With r2SCAN+rVV10, we obtain for the reaction HfCl4 → HfCl3* + Cl* at a full inhibitor layer of p-toluidine (bound by toluidine → C7H8N* + ½ H2; 2.0 per nm²) on bare W(110) surface (A = 1.48 nm² per cell) (remark: not checked against measurements) a reaction energy with the products still adsorbed, referenced to the separated reactants of -0.81 eV. With B3LYP-D4/C-PCM, we obtain for the second transition state in the aqueous cleavage of the Ge-N bond of Ge(OH)3-NHGe(OH)3 (a cluster model of the oxidised surface of a nitride of Ge) by HF (3 further explicit waters, etchant at 1 mol/L, associative path; at this point: H transfer) a length of the Ge–N bond to the leaving group of 1.907 angstrom and a magnitude of the unstable-mode frequency of 619 1/cm. Calculations on Ge on Ga's site next to a vacancy of Ga in beta-Ga2O3 (C2/m) (in its lowest form at each charge) with HSE06 (remark: the supercell may bias an open shell's anisotropy; not checked against measurements) yield a slope of the defect formation energy versus biaxial strain in the (001) plane (tensile positive) for charge state 0 of 243 meV/% and a dE_f/dε (uniaxial stress ∥ [100], tensile ε > 0, q = 0) of 6 meV/%. With transition-state theory on optB88-vdW//r2SCAN+rVV10, we obtain for the reaction O-H* + SiMe3(NHSiMe3) → O-SiMe3* + SiMe3(NH2) (SiMe3(NHSiMe3) = hexamethyldisilazane) on a-HfO₂ (6.7 OH/nm²) (at a gas pressure of 10 Pa, in a 1.19 nm² simulation cell) (remark: r2SCAN+rVV10 missed its lab check on sticking probabilities; a lower path may exist; one patch of a glass that a learned potential made) an Arrhenius activation energy referenced to the adsorbed state at 250 °C of 0.95 eV, a log10 of the surface reaction rate constant relative to the adsorbed state, k in s⁻¹, T = 250 °C of 2.3, a lg(k_rev/s⁻¹), T = 250 °C of -1.2 and a log10 of the reactive uptake coefficient at 250 °C of -6.0. Calculations on an isolated pair of neutral Be and Re atoms (lowest electronic state found, head-on collision, by centre-of-mass energy) with scalar-relativistic Hartree-Fock (remark: not checked against measurements; lacks spin-orbit coupling, which matters here) yield a minimum internuclear distance at a collision energy of 3 eV of 1.712 angstrom, a minimum internuclear distance at a collision energy of 10 eV of 1.346 angstrom, a minimum internuclear distance at a collision energy of 30 eV of 1.064 angstrom and a minimum internuclear distance at a collision energy of 100 eV of 0.800 angstrom. Calculations on the gas-phase ligand exchange MoCl5 + SiH3N(CH3)2 → Mo(N(CH3)2)Cl4 + SiH3Cl with transition-state theory with Eckart tunneling on ωB97M-V//ωB97X-D3(BJ) (remark: not checked against measurements; overstated, as the saddle lies below the reactants) yield a log₁₀ reaction probability per collision (100 °C, high-pressure limit) of -8.4, a log₁₀ reaction probability per collision (200 °C, high-pressure limit) of -8.2, a log₁₀ reaction probability per collision (300 °C, high-pressure limit) of -8.0 and a log₁₀ reaction probability per collision (400 °C, high-pressure limit) of -7.9. With LAK on r2SCAN geometries, we obtain for an In atom (bonded to 6 O; 3.86 Å from the defect) at interstitial H (charge -1; as H on metal; nearest metals In at 1.8 Å, In at 2.1 Å, In at 2.8 Å, In at 2.8 Å and In at 2.8 Å) in amorphous 10:1:1 indium-gallium-zinc oxide (remark: such values missed their lab check, which had only other elements; a learned potential made the glass; usually not the lowest form at this charge) an indium-115 quadrupolar coupling C_Q of 118 MHz. Calculations on gaseous CoCl(CO)3 (name: tricarbonylchlorocobalt) with ωB97M-V//ωB97X-D3(BJ) (remark: a ground state's spin is unsure) yield a weight of Co-centered 3d orbitals in the vertical-ionization hole orbital of 64 %, a weight of C-centered 2p orbitals in the vertical-ionization hole orbital of 12 %, a weight of Cl-centered 3p orbitals in the vertical-ionization hole orbital of 10 %, a weight of O-centered 2p orbitals in the vertical-ionization hole orbital of 9 % and a root-mean-square radius of the orbital emptied on vertical ionisation of 1.5 angstrom. Calculations on a parallel-stacked SnSe₂ (top)/GaSe (bottom) bilayer in the AbbA BcA configuration (stacking notation starts at the bottom, capitals mark anions, common in-plane lattice imposed on the layers) with optB86b-vdW (remark: not checked against measurements) yield a VBM relative to the vacuum level above of -5.883 eV and a CBM energy referenced to the top-surface vacuum level of -5.355 eV. With r²SCAN, we obtain for an extra O atom in amorphous W4N (in one cell, at the highest saddle of the easiest endless path, with nearby atoms W 2.00, W 2.00, W 2.10, W 2.11 Å away) (remark: a learned potential made the glass) a net Bader charge of the oxygen atom of -1.29 e, a rough estimate of the partial volume of oxygen of 8.3 Å³ and a maximum host-atom displacement d_max (found for tungsten) of 0.45 angstrom. Calculations on electron-impact ion-pair formation from gas-phase InH₂(NH₃) giving InH(NH₃)⁺ and H⁻ with PBE0-D3(BJ)//ωB97X-D3(BJ) (remark: not checked against measurements) yield a 0 K thermochemical threshold energy of 7.88 eV. With transition-state theory on optB88-vdW//r2SCAN+rVV10, we obtain for bis(ethylcyclopentadienyl)ruthenium adsorbed on a full inhibitor layer of pyridine (bound by pyridine + H* → C5H6N*; 1.4 per nm²) on a-TiO₂ (4.1 OH/nm²) (A = 1.46 nm² per cell) (remark: not checked against measurements; one patch of a glass that a learned potential made; the reference layer relaxed to a lower form; with estimated vibrations) an Ea(molecular desorption, 250 °C) in the Arrhenius rate law of 1.08 eV, a log10[k_des,mol (s⁻¹)] at 150 °C of 5.3, a log10[k_des,mol (s⁻¹)] at 250 °C of 7.8 and a log10[k_des,mol (s⁻¹)] at 350 °C of 9.5. Calculations on H₂* on O-precovered Rh(111), 9.9 O nm⁻² (in-plane cell area 1.01 nm²) with rev-vdW-DF2 (remark: the search may have missed a lower arrangement of the layer) yield a d(H–H) in the adsorbate of 0.75 angstrom. Calculations on the gas-phase abstraction Co(tmeda)Cl2 + H → Co(CH3N(CH3)CH2CHN(CH3)CH3)Cl2 + H2 (tmeda: tetramethylethylenediamine) with ωB97X-D3(BJ) (remark: spin-contaminated) yield a ΔS_act at 298 K and 1 bar (triplet PES, separated reactants as reference) of -86.3 J/(mol K) and a ΔZPE‡ relative to separated reactants (triplet path) of -4.6 kJ mol⁻¹. With PBE0-D3(BJ), we obtain for the gas-phase reaction Rh(iPr-amd)(chd) → Rh(chd) + iPr-amd (chd: 1,3-cyclohexadiene, iPr-amd: N,N'-diisopropylacetamidinato) a Rh-L bond length in the reactant (L = leaving ligand, bound through N) of 2.083 angstrom, a cumulative Wiberg-Mayer bond order of the leaving ligand to the remaining fragment of 0.84, a q_Bader(LG), reactant (LG = leaving group) of -0.45 e and an electronic dissociation energy with fragments kept at their geometries in the reactant of 458 kJ mol⁻¹. With r2SCAN+rVV10, we obtain for the clean NiAl(110) surface with an adsorbed Co_6 cluster (most stable configuration found, no reaction with the surface) (remark: this method missed its lab check; the reference is hcp Co, though this method puts fcc lower) an E_form per atom (vs. bulk metal) of 0.95 eV.